DFT-HSE06 predicts that intermetallic Ta$_{4}$VMn$_{5}$ (#123) (under biaxial strain of -1% in the (001) plane) has a volume of 13.4 Å³/atom.

DFT-PBEsol gives Cu5Zn2Ga (I4/mmm) (+3.6% uniaxial strain along [110]) a density of states within about 0.2 eV of the Fermi level of 0.271 states/eV per atom, an energy relative to the unstrained cell of 2.329 meV/atom and a uniaxial stress, positive in tension of 1.674 GPa.